(2×1)-reconstructed Si(100) carrying one F on every dimer atom, etch step (*Ge)SiF3 → *GeF + SiF2(g) (SiF2 leaving; once the site has reacted with 2 F2; Ge in place of two of the site's Si neighbours), 1.18 nm² supercell by RPBE//r²SCAN+rVV10 (remark: r2SCAN+rVV10 missed its lab check on desorption; other bonds change too) -> reaction energy (to the separated products) 2.09 eV
the reaction CH3CH(CH3)NC(CH3)NC(CH3)CH3* → CH3CH(CH3)NC(CH3)NC(CH2)CH3* + H* on Al/Ni-terminated NiAl(110) by optB88-vdW//rev-vdW-DF2 (remark: not checked against measurements) -> reaction energy (each species adsorbed separately) -0.06 eV
reaction WH2Cp2* + H* → WH2(Cp)* + CpH* on W(110) by rev-vdW-DF2 (remark: this method puts whole depositions too far uphill) -> reaction energy (each species adsorbed separately) 0.32 eV
amorphous Si2N2O, reaction Si-O + HF → Si-F + H-O of one molecule with one Si-O bond, at one 1.64 Å bond picked as typical, with the attacked Si bonded to 1 O and 3 N, and the leaving O to 2 Si at an angle of 114° to the bond by rev-vdW-DF2 on r²SCAN+rVV10 geometries (remark: the same calculation in r2SCAN+rVV10 missed its lab check on reaction energies; a learned potential made the glass; the attacked bond doesn't fully break) -> reaction energy (from the free gas and the empty glass, negative if favourable) 1.25 eV
NBN* dissociation to BN* + N* at the (111) surface of rhodium by rev-vdW-DF2 (remark: not checked against measurements) -> reaction energy (each species adsorbed separately) -0.30 eV
Mo(C<sub>2</sub>H<sub>4</sub>)I<sub>3</sub>(a) → MoI<sub>3</sub>(a) + C<sub>2</sub>H<sub>4</sub>(a) on the molybdenum (110) surface by optB88-vdW//rev-vdW-DF2 (remark: this method puts whole depositions too far uphill; a bond is so stretched that an adsorbate may be little more than its pieces) -> reaction energy (each species adsorbed separately) -0.28 eV
H-terminated Si(001)-(2×1) with one monolayer of Ge on top, bare only at the reaction site, reaction C2H5* → H* + C2H4(g) (β-hydride elimination; the group's β H atom goes to the Ge atom that bore the alkyl) at the two atoms of one dimer (Ge-C2H5 and Ge-H), 2.36 nm² supercell by ωB97M-V//r²SCAN+rVV10 (remark: not checked against measurements) -> reaction energy (to the separated products) 1.50 eV
reaction Ru(acac)2(CO)2* → Ru(acac)(CO)2* + acac* on Al-terminated RuAl(100), acac: acetylacetonate by rev-vdW-DF2 (remark: this method puts whole depositions too far uphill) -> reaction energy (each species adsorbed separately) -2.04 eV
cyclo[CH<sub>2</sub>CH<sub>2</sub>CH<sub>2</sub>CH<sub>2</sub>CH](ads) → cyclo[CH<sub>2</sub>CH<sub>2</sub>CH<sub>2</sub>CHCH](ads) + H(ads) over Si-terminated Mo<sub>3</sub>Si (110) by optB88-vdW//rev-vdW-DF2 (remark: not checked against measurements) -> reaction energy (each species adsorbed separately) 0.77 eV
MoO<sub>2</sub>(NH<sub>2</sub>)Br* decomposition to MoO<sub>2</sub>(NH<sub>2</sub>)* + Br* over Mo/N-terminated β-Mo<sub>2</sub>N(001) by r²SCAN+rVV10//rev-vdW-DF2 (remark: this method puts whole depositions too far uphill) -> reaction energy (each species adsorbed separately) 0.31 eV
amorphous HfO2 with 6.7 OH per nm², reaction O-H* + HfCp2Me2 → O-Hf(C5H5)Me2* + CpH (HfCp2Me2 = bis(cyclopentadienyl)dimethylhafnium) at a full inhibitor layer of bis(dimethylamino)dimethylsilane (bound by SiMe2(NMe2)2 + H* → SiC4H12N* + C2H7N; 1.7 per nm²), less one molecule per cell,, 1.19 nm² cell by optB88-vdW//r²SCAN+rVV10 (remark: not checked against measurements; includes a rearrangement of the surface; one patch of a glass that a learned potential made) -> reaction energy (from the separated reactants to the adsorbed products) -1.16 eV
dissociation of CCCC* into CCC* and C* on Si-terminated RhSi(011) (MnP structure, lattice parameters b < a < c) by rev-vdW-DF2 (remark: not checked against measurements) -> reaction energy (each species adsorbed separately) 1.20 eV